{"formula": "otherwise clean Si(111)-2×2 with adatoms", "case": "reaction Br* + H* → HBr(g) (recombinative desorption) at an adatom and the nearest rest atom (Ge-Br and Ge-H), 1.54 nm² cell", "xc": "r2SCAN+rVV10", "zero-point correction to the reaction energy to the separated products [eV]": -0.08}
{"formula": "Al2O3-covered, arsenic-terminated In0.5Ga0.5As(001)", "case": "As atom (bonded to 1 Ga at 2.41 Å, 1 Al at 2.56 Å and 1 In at 2.69 Å; 4.2 Å from the defect's centre; 0.6 Å into the In0.5Ga0.5As from the interface) at an As dangling bond (backed by one As, one Ga and one In) with S in place of the As (charge -2; 1.0 Å into the In0.5Ga0.5As from the interface) in a stack", "xc": "HSE06", "remark": "one small model of the interface; the alloy is an ordered stand-in; includes a wider rearrangement of the stack", "IAO atomic charge of arsenic in the electronic ground state [e]": -0.35}
{"formula": "polar orthorhombic (Pca21) Hf0.75Zr0.25O2 with Ti on 6.25% of the cation sites", "case": "σ = 0, Hf23Zr7Ti2O64 SQS (one configuration), monodomain, direction 1 = longest axis, direction 3 = +P defined from the fluorite structure", "xc": "r2SCAN+rVV10", "remark": "not checked against measurements", "e33 piezoelectric coefficient [C/m²]": -1.64, "e31 piezoelectric coefficient [C/m²]": -2.24, "e32 piezoelectric coefficient [C/m²]": -1.85, "e15 piezoelectric coefficient [C/m²]": -0.39, "e24 piezoelectric coefficient [C/m²]": 0.68}
{"formula": "Zn_5 on fully CH3-terminated Si(111) (one CH3 on each top Si atom)", "case": "unreacted adsorbed state", "xc": "PBEsol", "remark": "the same calculation in r2SCAN+rVV10 missed its lab check", "energy of the heaped or upright form relative to the flat-lying form [eV]": -0.51}